First-principles data

crystal  space group  system  method  remark  result
D03 Fe3Ga  Fm-3m  Mn replacing Ga, 1 out of 8  DFT (LDA)  doubtful: it includes the strain energy of another functional's geometry  substitutional energy 1.50 eV
Sc6SiSe5  C2/m  -  SevenNet-l3i5 (machine-learned potential)  -  bulk modulus 87 GPa
Ti4V3C3N4  R3m  -  MACE-MPA-0 (machine-learned potential)  -  modulus of rigidity (Hill average) 177.1 GPa; VRH-averaged elastic modulus E 439.9 GPa; c11 521.3 GPa; c12 169.0 GPa; c13 183.2 GPa; c33 447.3 GPa
HfZrCS  P-6m2  Ge substituting for C, 1 in 8  DFT-PBEsol  -  N(E) within ~0.4 eV of EF 0.227 states/eV per atom